clean monoclinic HfO₂(1̄11) surface, surface Hf atom (bonded to 5 O, and to O of the adsorbate; 1.1 Å below the adsorbate-free surface's top heavy atom) beside intact adsorbed CF3COOH, coverage 0.76 × 10¹⁴ cm⁻² by HSE06 ΔSCF on r2SCAN+rVV10 geometries (remark: its lab check passed, but had no case like this; its calibration, in a metal, may not carry over; at best metastable, as a reacted form is lower; a bond of the surface opens; less sure for a transition metal in a compound) → Hf 4f7/2 core ionization energy (relative to the vacuum level of the surface with no adsorbate, calibrated using one experimental peak) 21.52 eV